Computed values

1. monoclinic hafnium oxide [P2₁/c], Hᵢ-In_{Hf} associate, most stable configuration of each charge state: r2SCAN (remark: the pair may not be bound; not checked against measurements) relaxation volume (charge -2, Fermi level at the valence band top) 9.6 Å³, relaxation volume (charge -2, Fermi level at the conduction band bottom) 7.9 Å³, slope of the formation energy with tensile biaxial strain in the (001) plane (charge -2, Fermi level at the valence band top) -168 meV/%, slope of the formation energy with tensile strain under uniaxial stress along [100] (charge -2, Fermi level at the valence band top) -164 meV/%
2. alpha-Al2O3 [R-3c], Cl on O's site next to a vacancy of Al, in its lowest form at each charge: HSE06 (remark: the spin is unsure; not checked against measurements) relaxation volume (charge 0) 8.7 Å³, slope of the formation energy with tensile biaxial strain in the (001) plane (charge 0) -243 meV/%, slope of the formation energy with tensile strain under uniaxial stress along [100] (charge 0, minimum over orientations) -170 meV/%, slope of the formation energy with tensile strain under uniaxial stress along [100] (charge 0, maximum over orientations) 21 meV/%
3. 3C-silicon carbide, Pt_{Si} center, most stable configuration of each charge state: HSE06 (remark: the spin is unsure; not checked against measurements) relaxation volume (charge -1, Fermi level at the valence band top) 7.4 Å³, relaxation volume (charge -1, Fermi level at the conduction band bottom) 7.8 Å³, slope of the formation energy with tensile biaxial strain in the (001) plane (charge -1, Fermi level at the valence band top) -142 meV/%, slope of the formation energy with tensile strain under uniaxial stress along [110] (charge -1, Fermi level at the valence band top) -75 meV/%
4. aluminum nitride, Hᵢ-Sc_{Al} associate, most stable configuration of each charge state: DD-r2SCAN (remark: not checked against measurements) relaxation volume (charge -1, Fermi level at the valence band top) 10.8 Å³, relaxation volume (charge -1, Fermi level at the conduction band bottom) 3.7 Å³, slope of the formation energy with tensile biaxial strain in the (001) plane (charge -1, Fermi level at the valence band top) -319 meV/%, slope of the formation energy with tensile strain under uniaxial stress along [100] (charge -1, Fermi level at the valence band top, minimum over orientations) -123 meV/%, slope of the formation energy with tensile strain under uniaxial stress along [100] (charge -1, Fermi level at the valence band top, maximum over orientations) -95 meV/%